First-principles data

At the DFT (r2SCAN) level, CaPtIn (Pnma) shows a permittivity at 633 nm (ε1) of -3.7 and a permittivity at 633 nm (ε2) of 12.